Calculated properties

compound	symmetry	case	functional	remark	result
amorphous InGaZnO4	-	In atom (bonded to 6 O at 2.10 to 2.24 Å), defect-free, quenched sample 3	HSE06 on r2SCAN geometries	such values missed their lab check, which had only other elements; a learned potential made the glass	C_Q (e²qQ/h) of ¹¹⁵In -152 MHz
amorphous Ta$_{2}$O$_{5}$ surface with an OH density of 4.7 nm⁻²	-	reaction O-H* + Ru(tmm)(CO)3 → O-Ru(CO)3(tmm·H)* (Ru(tmm)(CO)3 = tricarbonyl(trimethylenemethane)ruthenium) at a full inhibitor layer of bis(dimethylamino)dimethylsilane (bound by SiMe2(NMe2)2 + H* → SiC4H12N* + C2H7N; 3.1 per nm²), less one molecule per cell,, cell footprint 1.27 nm², gas pressure set to 10 Pa	transition-state theory on ωB97M-V//r2SCAN+rVV10	not checked against measurements; from a constrained structure, not a true saddle; one patch of a glass that a learned potential made; the slab has a lower form; with estimated vibrations	Arrhenius activation energy of the reaction from the adsorbed state at 250 °C 1.16 eV; log10[k(250 °C)/s⁻¹] for the adsorbed precursor state reacting 1.8; log10(k$_{rev}$/s⁻¹) at 250 °C 2.0; log10 of the one-way (forward) rate per site in s⁻¹ at 250 °C, with no reverse reaction -7.3
CaF2	Fm-3m	Al on Ca's site	r2SCAN	-	QTAIM charge of the Al atom with the defect in the +1 charge state 2.64 e; QTAIM charge of the Al atom with the defect in the -1 charge state 1.10 e
amorphous 1:1:2 indium-gallium-zinc oxide	-	O atom (bonded to 1 In, 1 Ga and 1 Zn; 2.81 Å from the defect) at an O vacancy (charge 0; the missing O was bonded to 1 In, 1 Ga and 2 Zn; nearest metals Zn at 1.8 Å, Ga at 2.1 Å, In at 2.5 Å, Zn at 2.6 Å and Zn at 2.9 Å)	r2SCAN	not checked against measurements; a learned potential made the glass; with the core hole its sign may differ	initial-state O 1s core-level binding energy shift relative to the O average in the defect-free film -0.50 eV; O 1s binding energy shift in the initial-state approximation, relative to the same atom without the defect 0.07 eV